Calculated properties

* Al3Sc2YN6 (P3m1): r2SCAN harmonic average of the effective mass of holes over crystal directions 0.448 m_e, Hill shear modulus 148.2 GPa, Hill-averaged Young's modulus 363.8 GPa, stiffness matrix element C11 424.6 GPa, stiffness matrix element C12 139.8 GPa
* GaRbO2 (I-42d): SCAN harmonic average of the effective mass of holes over crystal directions 3.624 m_e
* Ga2BeTe3Se (P1): PBEsol harmonic average of the effective mass of holes over crystal directions 0.232 m_e, Hill shear modulus 25.83 GPa, Hill-averaged Young's modulus 63.87 GPa, maximum phonon frequency at Γ (simulation cell) 476.0 cm⁻¹, VRH Poisson's ratio 0.236, longitudinal acoustic velocity (polycrystalline average) 3.689 km/s
* Bi4SSeTe4 (Cm): r2SCAN+D3(BJ) harmonic average of the effective mass of holes over crystal directions 0.296 m_e, maximum phonon frequency at Γ (simulation cell) 202.9 cm⁻¹
* Ga2In2S3Se (R3m): r2SCAN+D3(BJ) harmonic average of the effective mass of holes over crystal directions 0.417 m_e
* CdBePo2 (Pmn21): PBEsol (remark: doubtful: the gap is so narrow that the bands may be inverted) harmonic average of the effective mass of holes over crystal directions 0.057 m_e
* Sr2MnZnO2S2 (Cm): r2SCAN (remark: doubtful) harmonic average of the effective mass of holes over crystal directions 6.956 m_e
* LuKTe2 (R-3m): PBEsol harmonic average of the effective mass of holes over crystal directions 0.283 m_e, Hill shear modulus 19.51 GPa, Hill-averaged Young's modulus 48.41 GPa, stiffness matrix element C11 61.61 GPa, stiffness matrix element C12 16.08 GPa
* BaSr2Mn2O8 (R3m): PBEsol (remark: doubtful) harmonic average of the effective mass of holes over crystal directions 2.366 m_e
* Pb2CaSrTeSe3 (Pm): PBEsol harmonic average of the effective mass of holes over crystal directions 0.295 m_e, Hill shear modulus 26.58 GPa, Hill-averaged Young's modulus 67.21 GPa, maximum phonon frequency at Γ (simulation cell) 187.7 cm⁻¹, VRH Poisson's ratio 0.264, longitudinal acoustic velocity (polycrystalline average) 3.614 km/s
* VLi2NaO4 (I-42m): r2SCAN harmonic average of the effective mass of holes over crystal directions 3.360 m_e
* Se4O9 (R-3): r2SCAN+D3(BJ) harmonic average of the effective mass of holes over crystal directions 4.399 m_e, maximum phonon frequency at Γ (simulation cell) 854.5 cm⁻¹